r²SCAN run on tetragonal Fe2GdSi2 (I4/mmm) finished: absorption cross section per unit volume of a small sphere in water from 400 to 700 nm = 16 μm²/μm³, absorption cross section per unit volume of a small sphere in water from 700 to 1350 nm = 7.0 μm²/μm³
r²SCAN run on Zr5S8 (C2/m) finished: absorption cross section per unit volume of a small sphere in water from 400 to 700 nm = 12 μm²/μm³, absorption cross section per unit volume of a small sphere in water from 700 to 1350 nm = 13 μm²/μm³
r²SCAN run on SrCaAuSi3 (Fmmm) finished: absorption cross section per unit volume of a small sphere in water from 400 to 700 nm = 9.7 μm²/μm³, absorption cross section per unit volume of a small sphere in water from 700 to 1350 nm = 6.4 μm²/μm³
r²SCAN run on rhombohedral BiMg5 (R32) finished: absorption cross section per unit volume of a small sphere in water from 400 to 700 nm = 7.7 μm²/μm³, absorption cross section per unit volume of a small sphere in water from 700 to 1350 nm = 2.2 μm²/μm³